formula; space group; case; method; remark; result
RePtSe2Te2; No. 164; -; rVV10; -; "elastic constant C13 33.77 GPa; elastic constant C33 45.80 GPa; elastic constant C44 24.62 GPa; largest spin moment on one atom 0.947 μB; Poisson's ratio (Hill average) 0.283"
AlSiO3; P-31m; +1.5% biaxial strain in the (0001) plane; GLLB-SC; doubtful: the result may have an error that comes from the set-up or the analysis; calculated smallest direct gap 8.214 eV
CeSeF; No. 194; -; SevenNet-l3i5 (machine-learned potential); -; "elastic constant C44 39.30 GPa; Poisson's ratio (Hill average) 0.270; longitudinal speed of sound in a polycrystal 4.395 km/s; transverse speed of sound in a polycrystal 2.467 km/s; elastic Debye temperature 300.0 K"
C6H4F8N2O6; No. 2; biaxially strained by +1.6% in the (100) plane, cell otherwise fixed; r²SCAN+rVV10; -; calculated smallest direct gap 4.861 eV